Calculated properties

BaGdFe2O5 in Pmma by r2SCAN+U -> frequency of the highest phonon mode 679 1/cm, highest long-wavelength LO phonon frequency ωLO 672 1/cm, centroid of the phonon DOS 286 1/cm, TD derived from the average phonon frequency 548 K, maximum phonon gap width Δω_max 0 1/cm, energy of zero-point lattice vibrations 53.1 meV per atom